Calculated properties

- Y3InO (Pm-3m), Cd dopant on an In site (Cd_In), 1 in 8: N12 electronic DOS in a window of about ±0.4 eV centered on the Fermi energy 0.555 states/eV per atom
- NbIr3 (Pm-3m), Co dopant on an Ir site (Co_Ir), 16.7% Co: PBEsol electronic DOS in a window of about ±0.4 eV centered on the Fermi energy 0.544 states/eV per atom
- CoSi4 (I4/mmm): r²SCAN+rVV10 electronic DOS in a window of about ±0.4 eV centered on the Fermi energy 0.242 states/eV per atom
- AlB2-type WB2 (P6/mmm): r²SCAN-L electronic DOS in a window of about ±0.4 eV centered on the Fermi energy 0.448 states/eV per atom
- VRh6Al (P4/mmm): HSE12s electronic DOS in a window of about ±0.4 eV centered on the Fermi energy 0.488 states/eV per atom
- VPd6Cu2 (C2/m): HSE06 electronic DOS in a window of about ±0.4 eV centered on the Fermi energy 0.501 states/eV per atom
- Ta2V3Mo (R-3m), neutral N in an interstitial position (N_i), 24-atom cell: r2SCAN electronic DOS in a window of about ±0.4 eV centered on the Fermi energy 0.541 states/eV per atom
- Ag3Cu2Al5 (Cm), neutral Ag-on-Al antisite (Ag_Al) (next to 5 Ag, 6 Al and 1 Cu), 30-atom cell: HISS electronic DOS in a window of about ±0.4 eV centered on the Fermi energy 0.191 states/eV per atom
- PdInF6 (C2/m): optB88-vdW (remark: doubtful: a missing or small moment may come from starting with too little spin, or none) electronic DOS in a window of about ±0.4 eV centered on the Fermi energy 0.418 states/eV per atom
- Ba3TaSn2O9 (P4/mmm), neutral Ba self-interstitial (Ba_i), 30-atom cell: HSE06 electronic DOS in a window of about ±0.4 eV centered on the Fermi energy 0.146 states/eV per atom
- Rh3IrGe4 (Pm), neutral Ge vacancy (site 4 of 4), 32-atom cell: r²SCAN+SOC electronic DOS in a window of about ±0.4 eV centered on the Fermi energy 0.485 states/eV per atom
- GeSi6C (Pmm2), neutral Si vacancy (site 4 of 6), 32-atom cell: EV93 electronic DOS in a window of about ±0.4 eV centered on the Fermi energy 0.115 states/eV per atom
- BaPd5 (P6/mmm), Cd dopant on a Pd site (Cd_Pd) (6-fold site), 1 in 30: HSE06 electronic DOS in a window of about ±0.4 eV centered on the Fermi energy 0.588 states/eV per atom
- LaRuFeSi2 (I-4m2): r2SCAN electronic DOS in a window of about ±0.4 eV centered on the Fermi energy 0.604 states/eV per atom
- NiAs-type NbS (P63/mmc), W substituting for Nb, 1 in 24: GFN1-xTB (tight binding) electronic DOS in a window of about ±0.4 eV centered on the Fermi energy 1.688 states/eV per atom
- YSc5S6 (C2/m): AM05 electronic DOS in a window of about ±0.4 eV centered on the Fermi energy 0.529 states/eV per atom
- Co2ZrSi2 (I4/mmm), Au substituting for Si, 1 in 10: r²SCAN+rVV10 electronic DOS in a window of about ±0.4 eV centered on the Fermi energy 0.540 states/eV per atom
- ScAg5 (P4/mmm): r²SCAN+SOC electronic DOS in a window of about ±0.4 eV centered on the Fermi energy 0.413 states/eV per atom
- Sr3Mg4Y (P4/mmm), neutral Mg-on-Sr antisite (Mg_Sr) (next to 8 Mg, 5 Sr and 1 Y), 32-atom cell: SCAN+rVV10 electronic DOS in a window of about ±0.4 eV centered on the Fermi energy 0.883 states/eV per atom
- NbMnNiGa (F-43m): HSE06 electronic DOS in a window of about ±0.4 eV centered on the Fermi energy 0.520 states/eV per atom
- Ca2Ni3CuGa4 (P-4m2): r2SCAN electronic DOS in a window of about ±0.4 eV centered on the Fermi energy 0.533 states/eV per atom
- NaBa3Ta2O9 (P-3m1): vdW-DF-cx electronic DOS in a window of about ±0.4 eV centered on the Fermi energy 0.629 states/eV per atom
- Sc2Rh6B (Fm-3m), neutral Rh vacancy (V_Rh), 36-atom cell: HSE06 electronic DOS in a window of about ±0.4 eV centered on the Fermi energy 0.551 states/eV per atom
- PtNiCu2Al6 (P3m1): r2SCAN electronic DOS in a window of about ±0.4 eV centered on the Fermi energy 0.185 states/eV per atom